- ZrSSe, two-dimensional structure, biaxial strain ε_∥ = +0.8%: GFN1-xTB (tight binding) effective mass of electrons 1.14 m_e
- PtCoAl2 [P4/mmm, tetragonal]: GGA-PBE ΔE_f -0.77 eV/atom
- Al2Sn [I4/mmm]: rev-vdW-DF2 (remark: doubtful: it relaxed to a cell whose proportions differ from the given one's by over 8%) elastic Debye temperature θ_D 148.5 K
- Cu2WS2Se2 [P2, monoclinic]: rev-vdW-DF2 cell volume per atom 22.7 Å3/atom
- CdMgGa4O8 [F-43m, cubic], biaxially strained by -1% in the (001) plane: SevenNet-0 (machine-learned potential) elastic strain energy 1.046 meV atom⁻¹, mean biaxial stress (tension positive) -1.488 GPa
- Ba4Zn2AsPBi2 [Cm], +3% biaxial strain in the (001) plane: GGA-PBEsol calculated E_g^dir 0.321 eV
- GdYSi4 [I-4m2, tetragonal]: MACE-MPA-0 (machine-learned potential) ΔE_f -0.58 eV/atom
- SnSi3C4 [Amm2, orthorhombic], +1.5% strain applied along the [001] axis: GFN1-xTB (tight binding) elastic strain energy 1.732 meV atom⁻¹, uniaxial stress (tension positive) 3.204 GPa